DFT results

## ordered Cd$_{0.75}$Zn$_{0.25}$S (Pm), under biaxial strain of +0.5% in the (001) plane
DFT-PBE results
calculated direct gap E$_g$,dir: 1.243 eV

## LiAg$_3$I$_4$ (C2/m)
DFT-PBE results
directionally averaged hole effective mass (harmonic mean): 0.539 m0
shear modulus (VRH average): 11.85 GPa
isotropic Young's modulus in the Voigt–Reuss–Hill (VRH) scheme: 31.52 GPa

## RuPdNi$_2$Ge$_4$ (Pm)
PET-OMat-S (machine-learned potential) results
bulk modulus B$_0$: 136 GPa

## ordered In$_{0.5}$Sc$_{0.5}$N (P3m1), P3m1 ordering, 12% unlike pairs
PET-MAD-S 1.6 (machine-learned potential) results
energy measured from that of the P3m1 ordering with an unlike-pair fraction of 25%: -13.33 meV per atom

## BiSbS3, sheet
rev-vdW-DF2 results
conduction band minimum below the vacuum level: 5.40 eV

## GeSi$_2$O$_6$ (C2), under biaxial strain of +1% in the (001) plane
DFT-PBE results
electron effective mass: 0.54 m0

## Fe$_3$NiB$_2$ (Fmm2)
DFT-PBEsol results
DOS within ~0.2 eV of E$_F$: 0.853 states/eV per atom
near-E$_F$ spin polarization: -15.93 %
maximum atom-resolved spin moment: 1.814 μB

## RuCrCN (P6$_3$mc)
MACE-MPA-0 (machine-learned potential) results
atomic volume: 8.6 Å³/atom

## rock-salt LaS, at p = 1.5 GPa
AM05 results
DOS within ~0.2 eV of E$_F$: 0.542 states/eV per atom
avg. Fermi velocity v$_F$: 7.246 10⁵ m/s

## AlGa$_3$SbP$_3$ (R3m)
DFT-PBEsol results
lowest zone-centre optic mode frequency (negative when imaginary): 75.84 cm^-1

## CrMoB$_8$ (C2/m), under biaxial strain of +2% in the (010) plane
DFT-PBEsol results
DOS within ~0.2 eV of E$_F$: 0.091 states/eV per atom
E$_{strain}$: 14.77 meV per atom
⟨σ$_∥$⟩ (tension positive): 14.94 GPa

## cubic double perovskite Ba$_2$MgWO$_6$
DFT-PBEsol results
calculated band-gap energy: 2.94 eV

## ScBi$_2$FeO$_6$ (R3), (0001)-plane biaxial strain: +2%, cell clamped out of plane
DFT-r2SCAN results
remark: not the ground state
maximum atom-resolved spin moment: 3.864 μB

## FeZrVO$_6$ (C2/m)
DFT-r2SCAN results
maximum atom-resolved spin moment: 4.080 μB

## NaLaVO$_4$ (I4mm), applied [001]–[100] shear of +5.4%
DFT-PBE results
magnetic moment per atom: 0.11 μB/atom

## C49 TiSi2 (Cmcm), +4.5% shear strain between [100] and [010]
DFT (LDA) results
DOS within ~0.2 eV of E$_F$: 0.260 states/eV per atom
E$_{strain}$: 10.84 meV per atom
τ$_{shear}$: 5.635 GPa

## TaTi$_3$Zn$_2$Si$_2$ (Cmcm)
DFT-r2SCAN results
DOS within ~0.4 eV of E$_F$: 0.525 states/eV per atom

## ordered Hf$_{0.25}$Zr$_{0.75}$C (Pm-3m), under uniaxial strain of -1% in the [111] direction
DFT-PBEsol results
calculated band-gap energy: 0.00 eV

## VSe$_2$, 2D form, ε$_{biax}$ = -1% in plane
DFT-HSE06 results
calculated band-gap energy: 1.11 eV

## Sn2GeSi7 (Imm2)
DFT-r2SCAN results
unit-cell parameter a: 4.009 angstrom
b lattice parameter: 4.014 angstrom
c lattice constant: 28.54 angstrom
density ρ: 3.664 g/cm³
avg. NN distance r$_{NN}$: 2.428 angstrom

## Sn$_2$GeSi$_3$N$_8$ (Pm), under uniaxial strain of -3.6% in the [001] direction
DFT-PBE results
longest Sn–X distance (X = first-shell neighbor): 2.085 angstrom
average Poisson strain: 1.032 %

## ordered Hf$_{0.5}$Zr$_{0.5}$S$_2$, 2D form, ε$_{biax}$ = +3% in plane
DFT-PBEsol results
calculated direct gap E$_g$,dir: 1.465 eV

## CGe4Si7 (Cm)
SevenNet-0 (machine-learned potential) results
bulk modulus B$_0$: 76 GPa

## CdSn$_2$CuO$_4$ (Pmm2), at p = 6 GPa
r2SCAN+D3(BJ) results
unit-cell parameter a: 5.358 angstrom
b lattice parameter: 5.392 angstrom
c lattice constant: 3.937 angstrom
density ρ: 6.968 g/cm³
avg. NN distance r$_{NN}$: 2.026 angstrom
⟨d$_{NN}$⟩ (Cu site, 4-fold coordination): 1.925 angstrom